DFT results

Crystal  System  Functional  Remark  Result
alpha-GaN  manganese-fluorine pair (MnGa–FN), Q = +1, S = 5/2, point group ~Cs  PBEsol on HSE06 geometries  -  total spin population on the F atoms 0.08 electrons; total spin population on the Ga atoms 0.15 electrons; total spin population on the Mn atoms 4.38 electrons; total spin population on the N atoms 0.39 electrons
amorphous ternary oxide containing indium and zinc in a mole ratio of 1 to 5  O atom (bonded to 1 In and 3 Zn; 2.70 Å from the defect) at an O vacancy (charge 0; the missing O was bonded to 1 In and 3 Zn; nearest metals In at 2.1 Å, Zn at 2.2 Å, Zn at 2.5 Å, Zn at 2.7 Å and Zn at 3.1 Å)  DFT (r2SCAN)  such values missed their lab check; a learned potential made the glass; it may ionize in a larger cell  ¹⁷O quadrupole coupling C_Q (eQV_zz/h) -1.86 MHz; quadrupole asymmetry parameter η 0.60